Calculated properties

Compound	Symmetry	Method	Atomic volume [Å³/atom]
AgBiNi5Pd	Amm2, #38	r²SCAN+rVV10	13.3